Computed values

Ta<sub>2</sub>Nb<sub>3</sub>B<sub>6</sub> (151) (Cmmm, orthorhombic) | DFT-r2SCAN | surface energy per unit area: 3.17 J/m²
AgSbTe (100) (C2/m, monoclinic) | DFT-r2SCAN | surface energy per unit area: 0.13 J/m²
KTiIO<sub>6</sub> (10-12) (P312, trigonal) | DFT-r2SCAN | surface energy per unit area: 0.54 J/m²
eta2-CuAl (40-1) | DFT-r2SCAN | surface energy per unit area: 1.48 J/m²